Calculated properties

MoN (molybdenum mononitride) (#62), molybdenum-site gold by DFT-r2SCAN => Bader charge on Au 0.32 e, Au magnetic moment 0 μ_B, V_rel 5.6 Å3, minimum Au-N distance 2.32 Å, minimum Au-Mo distance 2.76 Å